DFT results

Calculations on monoclinic HgCd3Mg2Te6 (space group Cm) (+3% (100) biaxial strain) with GGA-PBE yield a hole mass (harmonic mean over directions) of 0.189 m_e, an energy relative to the unstrained cell of 6.744 meV/atom and a mean in-plane stress, positive in tension of 1.017 GPa.
Calculations on rhombohedral Al2LuLaO6 (space group R32) (+2.4% (0001) biaxial strain) with GGA-PBE yield a hole mass (harmonic mean over directions) of 0.922 m_e, an energy relative to the unstrained cell of 16.00 meV/atom and a mean in-plane stress, positive in tension of 9.933 GPa.
With r2SCAN+rVV10, we obtain for Cs2PbMgBr6 (space group Pmm2) a hole mass (harmonic mean over directions) of 0.220 m_e.
Calculations on trigonal ordered Na0.75Li0.25S (space group P-3m1) with mBJ (remark: doubtful) yield a hole mass (harmonic mean over directions) of 1.700 m_e.
With GGA-PBEsol, we obtain for YAgSTe (space group Pmm2) (-2% biaxial strain in the (001) plane) (remark: doubtful: the gap is so narrow that the bands may be inverted) a hole mass (harmonic mean over directions) of 0.697 m_e.
Calculations on trigonal ordered WSe1.5Te0.5 (space group P3m1) with MS2 yield a hole mass (harmonic mean over directions) of 0.922 m_e.
Calculations on a two-dimensional structure of SbI3 (antimony(III) iodide) with GGA-PBE yield a hole mass (harmonic mean over directions) of 1.718 m_e.
Calculations on monoclinic TaAl2SbO8 (space group Cm) with r2SCAN+rVV10 (remark: doubtful) yield a hole mass (harmonic mean over directions) of 3.320 m_e.
With RPBE, we obtain for a two-dimensional structure of ordered W0.5Mo0.5Te2 (under an in-plane biaxial strain of +1.6%) a hole mass (harmonic mean over directions) of 0.479 m_e.
Calculations on tetragonal PbRbI2Br (space group P4/mmm) (at a pressure of 3 GPa) with SCAN yield a hole mass (harmonic mean over directions) of 0.086 m_e.
Calculations on triclinic MnCuO2 (space group P-1) (uniaxially strained by +3% along [001], zero transverse strain) with GGA-PBE (remark: doubtful) yield a hole mass (harmonic mean over directions) of 2.191 m_e.
Calculations on Cs2AgYCl6 (space group Fm-3m) (+1.5% uniaxial strain along [001]) with GGA-PBEsol yield a hole mass (harmonic mean over directions) of 0.821 m_e, an energy relative to the unstrained cell of 0.527 meV/atom and a uniaxial stress, positive in tension of 0.412 GPa.
Calculations on monoclinic ordered In0.5Ga1.5O3 (space group Cm) with LDA (remark: doubtful) yield a hole mass (harmonic mean over directions) of 1.443 m_e.
Calculations on beta-NaFeO2-type LISe (-2% (010) biaxial strain) with WC yield a hole mass (harmonic mean over directions) of 0.470 m_e, an energy relative to the unstrained cell of 3.136 meV/atom and a mean in-plane stress, positive in tension of -0.920 GPa.
With GGA-PBE, we obtain for ScGa2AlO6 (space group Cm) (-1.5% biaxial strain in the (100) plane) (remark: doubtful) a hole mass (harmonic mean over directions) of 2.349 m_e.
Calculations on a two-dimensional structure of InI (indium monoiodide) (uniaxial strain of -0.5% in the sheet plane, transverse to the shortest primitive vector) with LDA (remark: doubtful) yield a hole mass (harmonic mean over directions) of 0.226 m_e.
Calculations on BaSrTi2O6 (space group Pmm2) (+2.25% uniaxial strain along [100]) with GGA-PBE (remark: doubtful) yield a hole mass (harmonic mean over directions) of 1.194 m_e.
With PBE+rVV10L, we obtain for monoclinic InScY6N8 (space group P2/m) (-0.5% (001) biaxial strain) a hole mass (harmonic mean over directions) of 0.446 m_e.
With GGA-PBEsol, we obtain for orthorhombic NbPb2BiO6 (space group Amm2) a hole mass (harmonic mean over directions) of 0.607 m_e.
With GGA-PBEsol, we obtain for monoclinic In2Cu3ScO6 (space group C2/m) (remark: doubtful) a hole mass (harmonic mean over directions) of 3.308 m_e.
Calculations on trigonal ordered Ge0.125Si0.875C (space group P3m1) with GGA-PBE yield a hole mass (harmonic mean over directions) of 0.623 m_e.
Calculations on orthorhombic Zr3SnO8 (space group Amm2) with GGA-PBEsol yield a hole mass (harmonic mean over directions) of 1.570 m_e.
Calculations on monoclinic MnCdSe2 (space group Pm) with GGA-PBEsol (remark: doubtful) yield a hole mass (harmonic mean over directions) of 0.401 m_e.
With GGA-PBEsol, we obtain for orthorhombic VLiCs2O4 (space group Cmc21) (remark: doubtful) a hole mass (harmonic mean over directions) of 4.293 m_e.
With LDA, we obtain for hexagonal CaLiP (space group P-62m) (ε_biax = +2% in the (0001) plane, all other strains zero) a hole mass (harmonic mean over directions) of 0.313 m_e.
Calculations on tetragonal TiBa3O5 (space group I4/mcm) with GLLB-SC (remark: doubtful) yield a hole mass (harmonic mean over directions) of 1.503 m_e.
Calculations on orthorhombic AlGa3B2N6 (space group Amm2) with LDA (remark: doubtful) yield a hole mass (harmonic mean over directions) of 0.594 m_e.
Calculations on AlGaZnO4 (space group R3m) (+3% uniaxial strain along [11-20], other dimensions held) with GGA-PBE (remark: doubtful) yield a hole mass (harmonic mean over directions) of 1.202 m_e.
With r²SCAN, we obtain for trigonal Sn2TiS5Se (space group P3m1) (at the lattice parameters of HfSn2S5Se) a hole mass (harmonic mean over directions) of 0.713 m_e.
Calculations on GeSi3O8 (space group C2) with GGA-PBE yield a hole mass (harmonic mean over directions) of 2.442 m_e.
Calculations on monoclinic Mg2SiGeO6 (space group Cm) (under +3.38% shear between [010] and [100]) with LDA (remark: doubtful) yield a hole mass (harmonic mean over directions) of 4.828 m_e.
Calculations on rhombohedral GaInSc2O6 (space group R3) with r²SCAN (remark: doubtful) yield a hole mass (harmonic mean over directions) of 2.233 m_e.